* Mn3Co3Sn2 (space group #115): GGA-PBEsol magnetization M 1.52 Bohr magnetons per atom
* Co3NiCu4 (space group #5), +1% biaxial strain in the (100) plane: GGA-PBEsol magnetization M 0.64 Bohr magnetons per atom